{"compound": "c-indium oxide", "system": "Os at the In position, charge +3, spin 1, on the In site with 6 O at a mean 2.19 Å, about C2 symmetry, nucleus: In with 6 O at 2.13 to 2.41 Å, 3.43 Å from the atom with the most spin, mean of 2 alike", "method": "HSE", "remark": "the isotropic part lacks core polarization", "A(¹¹⁵In) principal value (smallest in magnitude) [MHz]": 40.7, "intermediate-magnitude principal value of the ¹¹⁵In hyperfine tensor [MHz]": 40.9, "largest-magnitude principal component of the indium-115 hyperfine interaction [MHz]": 46.6}